- an O vacancy near the interface of amorphous HfO2 on amorphous InGaZnO4, 0.0 Å into the amorphous HfO2 from interface 1, at a site bonded to 2 Hf + 1 In + 1 Zn, Fermi level at the VBM of amorphous InGaZnO4, against O2 molecules: HISS (remark: one site in one model; includes a wider rearrangement of the stack; not converged with the cell's size; not checked against measurements) formation energy (q = +1) 0.15 eV
- TiSi2 (space group Fddd, No. 70), In on the Ti site (In_Ti), rich limits from the elemental reference phases or the onset of spontaneous vacancy formation, neglecting secondary compound phases: PBEsol on r²SCAN geometries (remark: not checked against measurements) defect formation energy of dissolved In, Ti-rich chemical potentials, bulk In reference 4.29 eV, defect formation energy of dissolved In, Si-rich chemical potentials, bulk In reference 2.28 eV
- amorphous indium gallium zinc oxide with an atomic ratio of In:Ga:Zn = 3:1:1, O atom (bonded to 3 In and 1 Zn; 2.48 Å from the defect) at interstitial H (charge -1; as H on metal; nearest metals In at 1.9 Å, In at 2.0 Å, In at 2.7 Å, Zn at 2.9 Å and In at 3.2 Å): LAK on r²SCAN geometries (remark: such values missed their lab check; a learned potential made the glass; usually not the lowest form at this charge; includes a lasting rearrangement of the glass; the sign means little, as η is near 1) ¹⁷O quadrupole coupling constant (C_Q) -2.27 MHz
- zinc-blende ZnS (space group F-43m), Na on Zn's site next to interstitial H, charge 0, C3v symmetry, local vibrational mode: the 4th highest of 8, mostly of atoms other than the defect's H and Na: DFT (r2SCAN) (remark: may lie within the host's longitudinal optical band) ν_harm 363 cm-1
- a-SiO2, reaction Si-O + HCl → Si-Cl + H-O of one molecule with one Si-O bond, one representative site, d(Si–O) = 1.61 Å, ∠Si–O–Si = 158°, attacked Si bound to 4 O, leaving O to 2 Si: rev-vdW-DF2 on r²SCAN+rVV10 geometries (remark: the same calculation in r2SCAN+rVV10 missed its lab check on reaction energies; a learned potential made the glass) energy change on reaction, starting from the free gas and the gas-free glass (negative when favoured) 1.02 eV
- TiO2/GeO2 superlattice (rutile phase, (001) stacking), period of 3 + 1 cation planes, relaxed to zero stress: HSE06 on r²SCAN+rVV10 geometries (remark: not checked against measurements) formation energy from 0.75 rutile TiO2 and 0.25 rutile GeO2 64.1 meV per formula unit
- amorphous In-Ga-Zn oxide (In:Ga:Zn = 3:2:1), Ga atom (bonded to 4 O; 2.96 Å from the defect) at interstitial H (charge -1; as H on metal; nearest metals In at 1.9 Å, In at 2.0 Å, Ga at 2.8 Å, Ga at 3.0 Å and In at 3.5 Å): LAK on r²SCAN geometries (remark: such values missed their lab check; a learned potential made the glass; the structure isn't a minimum in HSE06; usually not the lowest form at this charge) ⁷¹Ga NMR quadrupolar coupling parameter C_Q -24.7 MHz
- amorphous oxide of In and Zn in the atomic ratio 2:1, O atom (bonded to 3 In and 1 Zn; 3.20 Å from the defect) at an O vacancy holding one H (charge -1; as H on metal; the missing O was bonded to 3 In; nearest metals In at 1.5 Å, In at 2.1 Å, In at 2.4 Å, Zn at 2.4 Å and In at 3.6 Å): LAK on r²SCAN geometries (remark: such values missed their lab check; a learned potential made the glass; it may ionize in a larger cell; metals trap two of the electrons, and in HSE06 such forms are almost never as stable as charge +1; includes a lasting rearrangement of the glass) ¹⁷O quadrupole coupling constant (C_Q) -3.25 MHz
- unmodified copper (100), ordered monolayer of the thiol C12H23F3S (R-SH → RS* + ½ H2, R = 12,12,12-trifluorododecyl): r²SCAN+rVV10 on rev-vdW-DF2 geometries (remark: this kind of calculation missed its lab check; without the metal adatoms that real thiolates bind) molecular areal density of lowest energy per molecule (candidates 3.16, 3.94 and 4.51) 3.94 molecules/nm²
- product complex (PC) for Rh(CH2CHCH2)(CO)2 + HCOOH → Rh(HCOO)(CO)2 + CH3CHCH2 (protolysis, gas phase), spin-zero state: ωB97X-D3(BJ) scissile Rh–C bond distance 2.25 Å, Mayer bond order for the rhodium–carbon bond that undergoes cleavage in the reaction 0.92, scissile H–O bond distance 5.74 Å, Mayer bond order for the hydrogen–oxygen bond that undergoes cleavage in the reaction 0.00, distance between the Rh and O atoms that become bonded in the reaction 2.03 Å, MBO of the Rh–O bond that forms in the reaction 0.47
- RhCl(PF3)2 + Zn(C2H5)2 → Rh(C2H5)(PF3)2 + Zn(C2H5)Cl (gas-phase ligand exchange): transition-state theory with Eckart tunneling on r²SCAN-D4//ωB97X-D3(BJ) (remark: not checked against measurements; overstated, as the saddle lies below the reactants) base-10 logarithm of the limiting high-pressure rate constant k∞ in cm³ molecule⁻¹ s⁻¹ at 100 °C -9.6, base-10 logarithm of the limiting high-pressure rate constant k∞ in cm³ molecule⁻¹ s⁻¹ at 200 °C -9.8, base-10 logarithm of the limiting high-pressure rate constant k∞ in cm³ molecule⁻¹ s⁻¹ at 300 °C -10.7, base-10 logarithm of the limiting high-pressure rate constant k∞ in cm³ molecule⁻¹ s⁻¹ at 400 °C -11.6
- Ir(CH2CHCH2)(CO)3 + H → Ir(CO)3 + CH3CHCH2 reaction with all species adsorbed on Al/Ir-terminated IrAl(110): harmonic transition-state theory on RPBE//rev-vdW-DF2 (remark: only an estimate, as no saddle converged) log₁₀(k1/s⁻¹), forward step, per site with θ = 1 for each adsorbed reactant, T = 200 °C 7.3, log₁₀(k1/s⁻¹), forward step, per site with θ = 1 for each adsorbed reactant, T = 300 °C 8.4, log₁₀(k1/s⁻¹), forward step, per site with θ = 1 for each adsorbed reactant, T = 400 °C 9.2, log10 of the reverse rate coefficient in s⁻¹ per surface site at 300 °C, for unit coverages of the reacting species 3.8